Calculated properties

Q: What does r2SCAN+D3(BJ) give for CSe2 (space group Cmce) (at 4 GPa)?
A: The lattice constant a is 5.839 Å, the lattice parameter b is 5.313 Å, the unit-cell parameter c is 8.642 Å, the volumetric mass density is 4.211 g cm⁻³, the average nearest-neighbor distance ⟨dNN⟩ is 1.690 Å and the avg. 1NN shell distance (Se site) is 1.690 Å.

Task: estimate the DFT-PBEsol result for AgB2LiS4 (space group No. 82).
Answer: me* 0.46 m_0

Task: estimate the EAM (force field) result for TaNiCo2 (space group P4/mmm).
Answer: K0 220 GPa

Task: estimate the revTPSS result for MnTe (space group No. 194).
Answer: magnetic moment per atom 0.00 μB/atom

Q: What does B1WC give for H3Nb2Se6Ta (space group No. 8) (Cm ordered phase, 67% dissimilar pairs)?
A: The computed electronic band gap is 2.28 eV.

Q: What does DFT-r2SCAN give for TlCu2InCl6 (space group R-3)?
A: The me* is 0.48 m_0.

Task: estimate the r2SCAN-L result for Hf2N4Nb3 (space group No. 164) (cell parameters taken from Hf2Zr3N4).
Answer: computed electronic band gap 0.00 eV

Task: estimate the MVS result for Fe6Ge3SiW2 (space group No. 107) ((001) plane strained biaxially by +2.4%, remaining dimensions unchanged).
Answer: N(E) within ~0.4 eV of EF 0.707 states/eV per atom

Q: What does DFT-HSE06 give for La2NiO6Pt (space group No. 14) (AFM stacking of FM (001) layers)?
A: The computed smallest direct gap is 3.353 eV and the largest local magnetic moment (spin contribution) is 1.697 μB.

Q: What does DFT-PBEsol give for CuLa3S7Ti (space group No. 173)?
A: The K0 is 66 GPa.

Q: What does DFT-PBEsol give for In3Te2 (space group No. 166) (at 2 GPa)?
A: The N(E) within ~0.2 eV of EF is 0.322 states/eV per atom.

Q: What does DFT-PBEsol give for IrRe3 (space group No. 221) (+2% isotropic strain within the (001) plane)?
A: The volume is 14.7 Å³ per atom.

Task: estimate the PBE+U result for GeMn3NiO7 (space group No. 173).
Answer: volume 11.3 Å³ per atom

Task: estimate the DFT-PBEsol result for AgCa2S4Sc (space group No. 10) (uniaxial [100] strain of +2.4%).
Answer: strain energy 3.200 meV atom⁻¹ and uniaxial stress (tension positive) 2.179 GPa

Q: What does rev-vdW-DF2 give for Cl3H4NSn (space group No. 146)?
A: The volume is 18.9 Å³ per atom.

Q: What does r2SCAN+D3(BJ) give for C4H3IN2 (space group Pnma) (remark: doubtful: the cells may differ in a second way, such as a distortion that only some of them made, so their differences needn't come from the stated change)?
A: The computed electronic band gap is 2.96 eV.

Q: What does DFT-r2SCAN give for BaCdTiSe4 (space group P21/m) (+2% biaxial strain in the (100) plane, other dimensions held) (remark: doubtful)?
A: The me* is 1.71 m_0.

Task: estimate the vdW-DF3-opt1 result for AuCoS2 (space group No. 13).
Answer: volume 16.3 Å³ per atom

Q: What does DFT-r2SCAN give for O3W (space group No. 113) (-2.4% strain along [001], no Poisson relaxation) (remark: doubtful)?
A: The me* is 0.39 m_0.
As measured, unstrained O3W (P21/c) has an electron mass of 0.9 m_e (298 K, approximate value).

Q: What does DFT-PBEsol give for Cu3Ir (space group No. 12) ((001) plane strained biaxially by +2%, remaining dimensions unchanged)?
A: The N(E) within ~0.2 eV of EF is 0.708 states/eV per atom, the mean carrier speed at the Fermi energy is 3.635 10⁵ m/s, the strain energy is 13.07 meV atom⁻¹ and the average in-plane stress (tensile positive) is 8.377 GPa.

Task: estimate the DFT-r2SCAN result for Al8As7Sb (space group No. 121).
Answer: harmonic average of the effective mass of holes over crystal directions 0.260 m_0

Q: What does SevenNet-0 (machine-learned potential) give for IrRu7 (space group No. 225) (remark: without LO-TO splitting)?
A: The highest optical phonon frequency at Γ is 165 cm-1.

Task: estimate the SevenNet-0 (machine-learned potential) result for Cr3Cu2NbS8 (space group No. 166).
Answer: C44 29.41 GPa, ν_VRH 0.342, polycrystalline longitudinal sound velocity 5.641 km/s, transverse wave speed cT in a polycrystalline solid 2.765 km/s and Debye temperature derived from elastic moduli 354.8 K

Task: estimate the DFT-PBEsol result for In6Zr (space group No. 225) (remark: without LO-TO splitting).
Answer: highest optical phonon frequency at Γ 179 cm-1